At the r2SCAN+rVV10 level, Pb3EuI8 (space group R-3m) shows a spontaneous magnetization of 0.16 T.

According to DFT (r2SCAN), Ir₄ZnAl₃ (space group R3̄m, #166) (remark: metallic, and in good metals electrons carry most of the heat) has a bulk-to-shear modulus ratio of 1.85, a longitudinal elastic wave velocity (vl) of 5.49 km/s, a transverse speed of sound of 3.08 km/s, an average speed of sound of 3.43 km/s, a Debye temperature θD of 430 K and a minimum lattice thermal conductivity of 1.1 W/m·K.

According to DFT (r2SCAN), PdSiF₆ (space group R3̄, #148) has a magnetic Curie temperature of 3.6 K, a T_MFA of 4.7 K, a Curie–Weiss temperature of 4.7 K, a magnon bandwidth of 1.7 meV, a spin-wave stiffness constant D of 4.7 meV Å² and an exchange constant A of 0.04 pJ/m.

According to DFT (r2SCAN), Ti₆In₂P (space group P6̄2m, #189) has a density of states at the Fermi level of 0.60 per eV per atom.

According to DFT (r2SCAN), MnBe₁₂ (space group I4/mmm, #139) has a Be–Be nearest-neighbor distance of 2.06 Å and a dNN(Mn–Be) of 2.51 Å.

At the DFT (r2SCAN) level, Ba3Pt3Zn (space group Cmcm) shows a dNN(Pt–Zn) of 2.64 Å, a Pt–Pt nearest-neighbor distance of 2.79 Å and a dNN(Ba–Pt) of 3.10 Å.

At the DFT (r2SCAN) level, Ti₂TaIr (space group P4₂/mmc, #131) shows an average QTAIM charge of Ti of 1.07 e, an average QTAIM charge of Ta of 0.54 e and an average QTAIM charge of Ir of -2.68 e.

At the DFT (r2SCAN) level, CaMg₅P₄ (space group P3̄m1, #164) shows an electron DOS effective mass of 2.2 m₀, an electron effective density of states (Nc) at 300 K of 8.3e+19 cm^-3, an energy difference between the first and second conduction bands of 0.38 eV, a hole eff. mass of 0.45 m₀, an effective hole mass for density of states calculations of 0.66 m₀ and an effective density of states at the valence band edge at 300 K of 1.3e+19 cm^-3.